{"formula": "W2IrN", "sg": "P-6m2", "xc": "DFT-r2SCAN", "bulk modulus [GPa]": 380}
{"formula": "SrInGaO4", "sg": "Pnma", "xc": "DFT-HSE06", "calculated band gap [eV]": 3.83}
{"formula": "Hf7C5Cl4", "sg": "P3m1", "xc": "DFT-r2SCAN", "net moment [μB/atom]": 0.00}
{"formula": "CaFeScO4", "sg": "P21/m", "case": "gap: HSE06, wavelength: 193, thickness: 500", "xc": "an independent-particle absorption spectrum (r²SCAN+U, shifted to HSE06's gap)", "calculated height of the onset of absorption above the band gap [eV]": 0.48, "refractive index at 193 nm": 2.26, "birefringence at 193 nm": 0.272}